Computed values

Q: What does HSE06 on r2SCAN geometries give for an H atom (of a hydroxyl; nearest O at 0.969 and 2.44 Å; its O has Zn at 2.05 Å (which has 4 O), Zn at 2.10 Å (5 O), In at 2.30 Å (6 O)) at interstitial H (charge +1; as a hydroxyl; nearest metals Zn at 2.4 Å, Zn at 2.5 Å, Zn at 2.6 Å, Zn at 2.7 Å and In at 2.7 Å) in amorphous In-Zn mixed oxide with a molar In-to-Zn ratio of 1:2 (remark: such values missed their lab check, which had only other elements; a learned potential made the glass)?
A: The ²H quadrupole coupling constant C_Q is 0.297 MHz and the quadrupolar asymmetry is 0.02.

Q: What does HSE06 on r2SCAN geometries give for an H atom (of a hydroxyl; nearest O at 1.053 and 1.44 Å; its O has Ga at 1.85 Å (which has 4 O), Ga at 1.87 Å (4 O)) at interstitial H (charge +1; as a hydroxyl; nearest metals Ga at 2.2 Å, Ga at 2.4 Å, Ga at 2.6 Å, Ga at 3.1 Å and Zn at 3.3 Å) in amorphous Ga-Zn mixed oxide with a molar Ga-to-Zn ratio of 2:1 (remark: such values missed their lab check, which had only other elements; a learned potential made the glass)?
A: The ²H quadrupole coupling constant C_Q is 0.105 MHz and the quadrupolar asymmetry is 0.19.

Q: What does HSE06 on r2SCAN geometries give for an H atom (neighbours In at 1.74 Å (which has 4 O); nearest O at 2.67 and 2.84 Å) at interstitial H (charge -1; as H on metal; nearest metals In at 1.7 Å, Zn at 2.7 Å, Zn at 2.9 Å, Ga at 3.3 Å and Ga at 3.8 Å) in amorphous In-Ga-Zn oxide (In:Ga:Zn = 2:3:1) (remark: such values missed their lab check, which had only other elements; a learned potential made the glass; usually not the lowest form at this charge; includes a lasting rearrangement of the glass)?
A: The ²H quadrupole coupling constant C_Q is 0.059 MHz and the quadrupolar asymmetry is 0.13.

Q: What does DFT (r2SCAN) give for an H atom (of a hydroxyl; nearest O at 0.991 and 1.77 Å; its O has Ga at 2.05 Å (which has 6 O), In at 2.26 Å (5 O), In at 2.34 Å (6 O)) at interstitial H (charge +1; as a hydroxyl; nearest metals Ga at 2.7 Å, In at 2.7 Å, In at 2.8 Å, In at 2.9 Å and In at 3.0 Å) in amorphous phase of In-Ga-Zn-O with 4:1:1 cation stoichiometry (remark: such values missed their lab check, which had only other elements; a learned potential made the glass; includes a lasting rearrangement of the glass)?
A: The ²H quadrupole coupling constant C_Q is 0.219 MHz and the quadrupolar asymmetry is 0.05.

Q: What does DFT (r2SCAN) give for an H atom (neighbours In at 1.92 Å (which has 5 O), In at 2.14 Å (6 O); nearest O at 2.52 and 2.58 Å) at an O vacancy holding one H (charge +1; as H on metal; the missing O was bonded to 3 In and 1 Ga; nearest metals In at 2.1 Å, Ga at 2.2 Å, In at 2.2 Å, In at 2.5 Å and In at 3.4 Å) in amorphous In-Ga mixed oxide with a molar In-to-Ga ratio of 3:1 (remark: such values missed their lab check, which had only other elements; a learned potential made the glass)?
A: The ²H quadrupole coupling constant C_Q is 0.029 MHz and the quadrupolar asymmetry is 0.60.

Task: estimate the LAK on r2SCAN geometries result for an H atom (neighbours Ga at 1.53 Å (which has 3 O), In at 2.29 Å (6 O); nearest O at 2.57 and 2.59 Å; H at 2.00 Å) at an O vacancy holding two H (charge 0; as two H on metals; the missing O was bonded to 1 In and 2 Ga; nearest metals Ga at 2.0 Å, Ga at 2.1 Å, In at 2.4 Å, In at 2.9 Å and Ga at 3.6 Å) in amorphous In-Ga mixed oxide with a molar In-to-Ga ratio of 2:1 (remark: such values missed their lab check, which had only other elements; a learned potential made the glass).
Answer: ²H quadrupole coupling constant C_Q 0.093 MHz and quadrupolar asymmetry 0.24

Q: What does DFT (r2SCAN) give for an H atom (of a hydroxyl; nearest O at 0.995 and 1.77 Å; its O has Zn at 2.00 Å (which has 4 O), Zn at 2.04 Å (4 O), In at 2.46 Å (6 O)) at interstitial H (charge +1; as a hydroxyl; nearest metals Zn at 2.5 Å, Zn at 2.5 Å, Zn at 2.6 Å, In at 2.7 Å and In at 3.2 Å) in amorphous phase of In-Ga-Zn-O with 2:1:3 cation stoichiometry (remark: such values missed their lab check, which had only other elements; a learned potential made the glass; includes a lasting rearrangement of the glass)?
A: The ²H quadrupole coupling constant C_Q is 0.207 MHz and the quadrupolar asymmetry is 0.01.

Task: estimate the DFT (r2SCAN) result for an H atom (neighbours Zn at 1.61 Å (which has 3 O), In at 2.03 Å (3 O); nearest O at 2.44 and 2.50 Å) at an O vacancy with one H 2.7 Å away (charge -1; as H on metal; the missing O was bonded to 2 In and 1 Ga; the metals nearest to the vacant site are In at 1.5 Å, Ga at 1.7 Å, In at 2.9 Å, Zn at 3.2 Å and In at 3.3 Å) in amorphous phase of In-Ga-Zn-O with 3:1:1 cation stoichiometry (remark: such values missed their lab check, which had only other elements; a learned potential made the glass; metals trap two of the electrons, and in HSE06 such forms are almost never as stable as charge +1; includes a lasting rearrangement of the glass).
Answer: ²H quadrupole coupling constant C_Q 0.054 MHz and quadrupolar asymmetry 0.36

Q: What does LAK on r2SCAN geometries give for an H atom (of a hydroxyl; nearest O at 0.973 and 1.80 Å; its O has In at 2.11 Å (which has 5 O), In at 2.12 Å (6 O)) at interstitial H (charge +1; as a hydroxyl; nearest metals In at 2.7 Å, In at 2.7 Å, In at 2.8 Å, Ga at 3.0 Å and Ga at 3.4 Å) in amorphous In-Ga mixed oxide with a molar In-to-Ga ratio of 1:1 (remark: such values missed their lab check, which had only other elements; a learned potential made the glass)?
A: The ²H quadrupole coupling constant C_Q is 0.264 MHz and the quadrupolar asymmetry is 0.07.

Q: What does HSE06 on r2SCAN geometries give for an H atom (of a hydroxyl; nearest O at 0.966 and 2.74 Å; its O has Ga at 1.88 Å (which has 4 O), Zn at 2.00 Å (5 O)) at interstitial H (charge +1; as a hydroxyl; nearest metals Ga at 2.4 Å, Zn at 2.4 Å, Ga at 3.0 Å, Zn at 3.1 Å and Zn at 3.5 Å) in amorphous Ga-Zn mixed oxide with a molar Ga-to-Zn ratio of 1:1 (remark: such values missed their lab check, which had only other elements; a learned potential made the glass)?
A: The ²H quadrupole coupling constant C_Q is 0.306 MHz and the quadrupolar asymmetry is 0.06.

Q: What does LAK on r2SCAN geometries give for an H atom (of a hydroxyl; nearest O at 0.972 and 2.20 Å; its O has Ga at 1.94 Å (which has 5 O), In at 2.29 Å (6 O), In at 2.62 Å (6 O)) at interstitial H (charge +1; as a hydroxyl; nearest metals Ga at 2.5 Å, In at 2.7 Å, Ga at 2.9 Å, In at 3.1 Å and Zn at 3.1 Å) in a-InGaZnO4 model prepared by cooling at 3 K/ps (remark: such values missed their lab check, which had only other elements; a learned potential made the glass)?
A: The ²H quadrupole coupling constant C_Q is 0.282 MHz and the quadrupolar asymmetry is 0.07.